Computed values

KHg(CN)2I (Cmcm) / r2SCAN+rVV10 / single-crystal elastic constant C11: 27.2 GPa / single-crystal elastic constant C12: 14.0 GPa / single-crystal elastic constant C13: 17.0 GPa / single-crystal elastic constant C22: 26.0 GPa / single-crystal elastic constant C23: 14.3 GPa / single-crystal elastic constant C33: 25.3 GPa
La2RuSi (Amm2) / DFT (r2SCAN) / single-crystal elastic constant C11: 98.2 GPa / single-crystal elastic constant C12: 52.3 GPa / single-crystal elastic constant C13: 52.5 GPa / single-crystal elastic constant C22: 105 GPa / single-crystal elastic constant C23: 53.7 GPa / single-crystal elastic constant C33: 56.5 GPa
Gd(NO3)3 (P21/c) / r2SCAN+rVV10 / single-crystal elastic constant C11: 47.4 GPa / single-crystal elastic constant C12: 18.1 GPa / single-crystal elastic constant C13: 13.9 GPa / single-crystal elastic constant C22: 89.2 GPa / single-crystal elastic constant C23: 7.1 GPa / single-crystal elastic constant C33: 43.8 GPa
YMnRuP2 (I-4m2) / DFT (r2SCAN) / single-crystal elastic constant C11: 254 GPa / single-crystal elastic constant C12: 89.8 GPa / single-crystal elastic constant C13: 96.6 GPa / single-crystal elastic constant C33: 195 GPa / single-crystal elastic constant C44: 90.7 GPa / single-crystal elastic constant C66: 79.6 GPa
BaAu2In2 (Pnma) / DFT (r2SCAN) / single-crystal elastic constant C44: 26.8 GPa / single-crystal elastic constant C55: 18.2 GPa / single-crystal elastic constant C66: 12.9 GPa
AlSnO3 (P-31m) / DFT (r2SCAN) / single-crystal elastic constant C11: 254 GPa / single-crystal elastic constant C12: 82.5 GPa / single-crystal elastic constant C13: 57.6 GPa / single-crystal elastic constant C33: 172 GPa / single-crystal elastic constant C44: 25.3 GPa / single-crystal elastic constant C15: -12.6 GPa
Fe6AlSi5 (Immm) / DFT (r2SCAN) / single-crystal elastic constant C44: 160 GPa / single-crystal elastic constant C55: 178 GPa / single-crystal elastic constant C66: 159 GPa
Ba3In2Sn2 (Immm) / DFT (r2SCAN) / single-crystal elastic constant C44: 15.1 GPa / single-crystal elastic constant C55: 16.0 GPa / single-crystal elastic constant C66: 26.2 GPa
MgGa6Al5 (C2/m) / DFT (r2SCAN) / single-crystal elastic constant C44: 17.3 GPa / single-crystal elastic constant C55: 18.2 GPa / single-crystal elastic constant C66: 12.2 GPa / single-crystal elastic constant C15: -3.6 GPa / single-crystal elastic constant C25: 1.9 GPa / single-crystal elastic constant C35: -1.4 GPa
Pr2Te4O11 (C2/c) / DFT (r2SCAN) / single-crystal elastic constant C11: 144 GPa / single-crystal elastic constant C12: 33.1 GPa / single-crystal elastic constant C13: 33.5 GPa / single-crystal elastic constant C22: 93.6 GPa / single-crystal elastic constant C23: 39.2 GPa / single-crystal elastic constant C33: 70.5 GPa
La4NiS7 (C2/m) / DFT (r2SCAN) / single-crystal elastic constant C44: 42.5 GPa / single-crystal elastic constant C55: 22.5 GPa / single-crystal elastic constant C66: 23.8 GPa / single-crystal elastic constant C15: 19.3 GPa / single-crystal elastic constant C25: -4.7 GPa / single-crystal elastic constant C35: -7.1 GPa
magnesium polonide (F-43m) / r2SCAN+rVV10 / single-crystal elastic constant C11: 42.2 GPa / single-crystal elastic constant C12: 29.0 GPa / single-crystal elastic constant C44: 15.8 GPa
MgAl2SnO6 (R3) / DFT (r2SCAN) / single-crystal elastic constant C11: 398 GPa / single-crystal elastic constant C12: 150 GPa / single-crystal elastic constant C13: 101 GPa / single-crystal elastic constant C33: 341 GPa / single-crystal elastic constant C44: 108 GPa / single-crystal elastic constant C14: 21.0 GPa
CaIrAl2 (Cmcm) / DFT (r2SCAN) / single-crystal elastic constant C11: 161 GPa / single-crystal elastic constant C12: 14.5 GPa / single-crystal elastic constant C13: 66.3 GPa / single-crystal elastic constant C22: 89.3 GPa / single-crystal elastic constant C23: 29.6 GPa / single-crystal elastic constant C33: 130 GPa
BaCa2LaCu (P4/mmm) / DFT (r2SCAN) / single-crystal elastic constant C11: 41.4 GPa / single-crystal elastic constant C12: 10.1 GPa / single-crystal elastic constant C13: 14.6 GPa / single-crystal elastic constant C33: 45.9 GPa / single-crystal elastic constant C44: 14.3 GPa / single-crystal elastic constant C66: 7.9 GPa
Mg7Rh3 (C2/m) / DFT (r2SCAN) / single-crystal elastic constant C44: 38.7 GPa / single-crystal elastic constant C55: 16.6 GPa / single-crystal elastic constant C66: 47.6 GPa / single-crystal elastic constant C15: 9.0 GPa / single-crystal elastic constant C25: -8.6 GPa / single-crystal elastic constant C35: -9.0 GPa